Within DD-PBE0 on HSE06 geometries, a substitutional iron impurity at the lanthanum site (Fe_La) in hexagonal La₂O₃ [P3̄m1] (charge +1, spin 3, about Cs symmetry, nucleus: La with 7 O at 2.31 to 2.68 Å, 5.97 Å from the atom with the most spin) (remark: hardly checked against measurements for such a metal; the isotropic part lacks core polarization) is found to have an isotropic part of the ¹³⁹La hyperfine tensor of -0.90 MHz and an axial component T of the ¹³⁹La A-tensor (A∥ = a_iso + 2T) of 4.45 MHz.